Compound	Space group	System	Method	Remark	Result
trigonal Rh<sub>2</sub>Mg<sub>3</sub>	P-3m1, No. 164	-	DFT-LDA	-	N(E) within ~0.2 eV of E<sub>F</sub> 0.376 states/eV per atom
hexagonal Zr<sub>6</sub>AuBi<sub>2</sub>	P-62m, No. 189	-	rev-vdW-DF2	-	N(E) within ~0.2 eV of E<sub>F</sub> 0.702 states/eV per atom
L12 Fe<sub>3</sub>Pt	Pm-3m, No. 221	+4.5% uniaxial strain along [110], other dimensions held	r2SCAN meta-GGA	doubtful: the cells may differ in a second way, such as a distortion that only some of them made, so their differences needn't come from the stated change	N(E) within ~0.2 eV of E<sub>F</sub> 0.846 states/eV per atom
tetragonal TiNbN<sub>2</sub>	P4/mmm, No. 123	+1.6% biaxial strain in the (001) plane	mBEEF	-	N(E) within ~0.2 eV of E<sub>F</sub> 0.468 states/eV per atom; average v<sub>F</sub> 7.843 10⁵ m/s; ⟨σ<sub>∥</sub>⟩ (tension positive) 10.52 GPa
YPo	Fm-3m	-	GGA-PBEsol	-	N(E) within ~0.2 eV of E<sub>F</sub> 0.644 states/eV per atom; average v<sub>F</sub> 7.141 10⁵ m/s
tetragonal Ta<sub>5</sub>W<sub>4</sub>	I4/mmm, No. 139	-	DFT-LDA	-	N(E) within ~0.2 eV of E<sub>F</sub> 0.806 states/eV per atom
orthorhombic YSn<sub>2</sub>	Cmcm, No. 63	-	AM05	-	N(E) within ~0.2 eV of E<sub>F</sub> 0.446 states/eV per atom
trigonal V<sub>2</sub>Mn	P-3m1, No. 164	-	r2SCAN meta-GGA	-	N(E) within ~0.2 eV of E<sub>F</sub> 0.693 states/eV per atom
ZrAu3	Pmmn	-3% biaxial strain in the (010) plane	r2SCAN meta-GGA	-	N(E) within ~0.2 eV of E<sub>F</sub> 0.466 states/eV per atom; strain energy per atom 18.16 meV atom⁻¹; ⟨σ<sub>∥</sub>⟩ (tension positive) -4.890 GPa
tetragonal Ba<sub>5</sub>In	P4/mmm, No. 123	-	r2SCAN meta-GGA	-	N(E) within ~0.2 eV of E<sub>F</sub> 1.431 states/eV per atom; G<sub>H</sub> 5.27 GPa; isotropic Young's modulus in the Voigt–Reuss–Hill (VRH) scheme 13.53 GPa; elastic stiffness c11 23.47 GPa; elastic stiffness c12 2.85 GPa; elastic stiffness c13 7.75 GPa
tetragonal MoRuCo<sub>2</sub>	I4/mmm, No. 139	on the lattice of TaRuCo2	r2SCAN meta-GGA	-	N(E) within ~0.2 eV of E<sub>F</sub> 0.940 states/eV per atom; average v<sub>F</sub> 3.686 10⁵ m/s; spin polarisation of the electronic states near the Fermi level -48.61 %; largest local spin magnetic moment μ<sub>spin</sub> 1.596 μB
tetragonal In<sub>3</sub>GaAs<sub>3</sub>Bi	P4/mmm, No. 123	-	GGA-PBEsol	-	N(E) within ~0.2 eV of E<sub>F</sub> 0.536 states/eV per atom
RuS2	P-3m1	-	rev-vdW-DF2	-	N(E) within ~0.2 eV of E<sub>F</sub> 1.331 states/eV per atom; average v<sub>F</sub> 2.262 10⁵ m/s; relative energy (pyrite phase = 0) 400.5 meV atom⁻¹
hexagonal Co<sub>4</sub>RuNi	P-6m2, No. 187	-	PBEsol+SOC	-	N(E) within ~0.2 eV of E<sub>F</sub> 1.008 states/eV per atom; largest local spin magnetic moment μ<sub>spin</sub> 1.656 μB; magnitude of the largest atomic orbital magnetic moment 0.076 μB
monoclinic AuAg<sub>2</sub>Sn<sub>4</sub>	C2/m, No. 12	-	r2SCAN meta-GGA	-	N(E) within ~0.2 eV of E<sub>F</sub> 0.377 states/eV per atom
orthorhombic HfTiSi<sub>4</sub>	F222, No. 22	-1.2% biaxial strain in the (001) plane	GGA-PBEsol	-	N(E) within ~0.2 eV of E<sub>F</sub> 0.342 states/eV per atom; ⟨σ<sub>∥</sub>⟩ (tension positive) -4.441 GPa
monoclinic AgSnAs	C2, No. 5	on the lattice of AuSnAs	OFR2	-	N(E) within ~0.2 eV of E<sub>F</sub> 0.131 states/eV per atom
A15 Ti<sub>3</sub>Ir	Pm-3n, No. 223	+0.75% uniaxial strain along [110]	HSE06 hybrid DFT	doubtful: the cells may differ in a second way, such as a distortion that only some of them made, so their differences needn't come from the stated change	N(E) within ~0.2 eV of E<sub>F</sub> 0.691 states/eV per atom
trigonal Cu<sub>7</sub>Si<sub>2</sub>	P-3m1, No. 164	at 12 GPa	r2SCAN meta-GGA	-	N(E) within ~0.2 eV of E<sub>F</sub> 0.218 states/eV per atom
tetragonal CaAu<sub>4</sub>In<sub>2</sub>	I4/mmm, No. 139	-3% biaxial strain in the (100) plane	HSE06 hybrid DFT	-	N(E) within ~0.2 eV of E<sub>F</sub> 0.275 states/eV per atom
cubic Cu<sub>3</sub>AsSe<sub>4</sub>	P-43m, No. 215	-3% uniaxial strain along [001]	MVS	-	N(E) within ~0.2 eV of E<sub>F</sub> 0.302 states/eV per atom
PtCo3Al4	Im-3m	-	HSE06 hybrid DFT	-	N(E) within ~0.2 eV of E<sub>F</sub> 0.205 states/eV per atom; spin polarisation of the electronic states near the Fermi level 5.40 %; largest local spin magnetic moment μ<sub>spin</sub> 1.426 μB
NaCl-type lanthanum monosulfide	-	-	HSE06 hybrid DFT	-	N(E) within ~0.2 eV of E<sub>F</sub> 0.465 states/eV per atom; average v<sub>F</sub> 8.688 10⁵ m/s; G<sub>H</sub> 42.57 GPa; isotropic Young's modulus in the Voigt–Reuss–Hill (VRH) scheme 109.9 GPa; elastic stiffness c11 211.7 GPa; elastic stiffness c12 25.54 GPa
trigonal NiAg<sub>2</sub>CuIn<sub>2</sub>	P3m1, No. 156	-	r2SCAN meta-GGA	-	N(E) within ~0.2 eV of E<sub>F</sub> 0.310 states/eV per atom